Ru3MoSi4 in R3, no. 146 | PBEsol | energy of formation -0.6 eV per atom